Q: What does PBE+D3(BJ) give for Sn5S3Se7 (space group Cm)?
A: The m_e* is 0.32 m_e.

Q: What does PBEsol give for GaY3O6 (space group R3, no. 146)?
A: The m_e* is 0.44 m_e.

Task: estimate the PBEsol result for CsRb3H4 (space group Pm-3m).
Answer: m_e* 0.46 m_e

Task: estimate the PBE+D3(BJ) result for WMoS2Te2 (space group Cm) (remark: doubtful).
Answer: m_e* 0.48 m_e

Task: estimate the optB86b-vdW result for NbYO4 (space group P21, no. 4).
Answer: m_e* 1.48 m_e

Task: estimate the PBEsol result for PbGe3Te4 (space group Cm).
Answer: m_e* 0.20 m_e

Q: What does r2SCAN give for SnZn2Mg2SiO8 (space group Imm2, no. 44)?
A: The m_e* is 0.31 m_e.

In experiments on As2Se3 (phase not stated), the electron mass is 0.36 m_e.
Task: estimate the PBE+D3(BJ) result for As2Se3 (space group P21/c).
Answer: m_e* 0.45 m_e

Q: What does PBE give for VAlC2 (space group R3m, no. 160)?
A: The m_e* is 0.66 m_e.

Q: What does PBE+D3 give for Mg2SiGeO6 (space group R3)?
A: The m_e* is 0.43 m_e.

Task: estimate the PBE result for Zn2CdMg2S5 (space group R3m, no. 160).
Answer: m_e* 0.20 m_e

Task: estimate the r2SCAN result for BeMg3O4 (space group Cm, no. 8).
Answer: m_e* 0.39 m_e

Q: What does PBE give for Si3GeC2O2S2 (space group P1, no. 1) (remark: doubtful)?
A: The m_e* is 0.56 m_e.

Q: What does PBEsol give for ScF3 (space group Pm-3m) (remark: doubtful)?
A: The m_e* is 1.55 m_e.

Task: estimate the r2SCAN result for SnGeSi22 (space group P1, no. 1).
Answer: m_e* 0.27 m_e

Task: estimate the PBE+D3(BJ) result for Cs2HgTeS (space group Pmc21).
Answer: m_e* 0.49 m_e